Simulation summary

missing O atom near the interface of noncrystalline SiO2 with the β-Ga2O3(-201) surface, 1.0 Å into the β-Ga2O3 from interface 1, total charge +1, reaction: H in the O vacancy → the vacancy + H on a nearby anion | HISS + transition-state theory with a kT/h prefactor (remark: one path at one site in one model; not checked against measurements) | lg(k_f/s⁻¹), ZPE-corrected, at 125 °C -9.7 | lg(k_f/s⁻¹), ZPE-corrected, at 400 °C -0.2 | log10(k_rev/s⁻¹) with zero-point energy correction at 125 °C -18.0 | log10(k_rev/s⁻¹) with zero-point energy correction at 400 °C -5.1
amorphous In-Zn-O with In:Zn = 1:1, O atom (bonded to 3 In and 1 Zn; 3.13 Å from the defect) (the higher in coupling of 2 such) at an O vacancy (charge 0; the missing O was bonded to 2 In and 3 Zn; nearest metals Zn at 1.7 Å, In at 2.0 Å, Zn at 2.2 Å, Zn at 2.6 Å and In at 2.6 Å) | LAK on r2SCAN geometries (remark: such values missed their lab check; a learned potential made the glass) | ¹⁷O quadrupole coupling constant (C_Q) -1.71 MHz